DFT results

## HfTi2Te6 in No. 162
rVV10 results
formation energy per atom: -0.7 eV/atom

## Ti3ZnAl2 in No. 65
hybrid DFT (HSE06) results
formation energy per atom: -0.4 eV/atom